* BaRuV2O8 (P-3m1): MACE-MPA-0 (machine-learned potential) stiffness matrix element C44 25.90 GPa, Poisson's ratio νH in the Hill approximation 0.339, longitudinal sound velocity vl (polycrystalline) 4.935 km/s, polycrystalline transverse sound velocity 2.438 km/s, elastic-constant Debye temperature TD 320.4 K
* Ti4Fe3Pd (P4/mmm), neutral Fe vacancy (site 2 of 3), 32-atom cell, from the pure elements: DFT-PBEsol ΔEf 1.44 eV
* NbAlCo2 (I-4m2): DFT-r2SCAN electronic density of states near the Fermi level (within about 0.4 eV) 0.726 states/eV per atom, formation energy referenced to the I4/mmm phases of NbAl3 and NbCo3 40.18 meV per atom
* In5GaP4As2 (P-4m2), Sb_P center (next to 4 In), 1 in every 8 substituted: DFT-HSE06 calculated widest DOS gap near the Fermi level EF 0.863 eV, calculated occupied-unoccupied gap 0.863 eV
* In7GaAs8 (Cmm2), neutral In_As center (site 1 of 4), periodic cell with 32 atoms: DFT-HSE06 calculated occupied-unoccupied gap 0.000 eV
* Eu4Zn7CuGa8 (I-42m): HISS (remark: not the ground state; doubtful: it includes the strain energy of another functional's geometry) formation energy referenced to the P4/nmm phases of EuCu2Ga2 and EuZn2Ga2 4.952 meV per atom
* LiScTiRuO6 (P2_1): vdW-DF (remark: doubtful: it includes the strain energy of another functional's geometry) formation energy per atom -2.67 eV atom⁻¹
* Bi2Se2Te, 2D sheet: BLYP (remark: doubtful) EA 4.11 eV
* CaAg6Ga4 (P-6m2), Pt_Ag center (10-fold site), 1 in every 18 substituted: r2SCAN+rVV10 (remark: doubtful: it includes the strain energy of another functional's geometry) energy of substitution -1.31 eV
* PtAu3 (C2/m), neutral Va_Pt center, periodic cell with 32 atoms: DFT-HSE06 electronic density of states near the Fermi level (within about 0.4 eV) 0.217 states/eV per atom
* K2NiF4-type dicalcium silicate(100), film thickness 3.6 Å: SG4 ionisation energy 4.28 eV
* perovskite yttrium orthoferrite(100), film thickness 11.1 Å: vdW-DF electronic density of states near the Fermi level (within about 0.2 eV) 0.436 states/eV per atom, electron spin polarization in an energy window around EF -61.17 %, highest spin moment of any atom 3.019 Bohr magnetons
* YMn2GeSi, slab model of the (100) surface, thickness ~8 Å, Fe replacing the outermost Mn atoms: AM05 magnetic moment per atom 0.66 Bohr magnetons per atom
* Pt5Pd3 (P4/mmm): DFT-PBEsol lowest ω_opt(Γ) (< 0 if imaginary) 43.13 cm⁻¹
* YInSe3 (R3m): r2SCAN+D3(BJ) unit cell dimension a 4.138 Å, c-axis length 28.98 Å
* MgCd3S2Se2 (Amm2), P_Se center, 1 in every 8 substituted: DFT-PBEsol calculated widest DOS gap near the Fermi level EF 0.938 eV, calculated occupied-unoccupied gap 0.000 eV